MnFeSiO4 (Pnma): theory against experiment

Density: calculated: r2SCAN+U 4.27 g/cm³; r2SCAN 4.33 g/cm³; r2SCAN+U+rVV10 4.31 g/cm³ | lab: 4.249 g/cm³ (olivine, 298 K, X-ray diffraction); 4.1 g/cm³ (olivine, printed as specific gravity)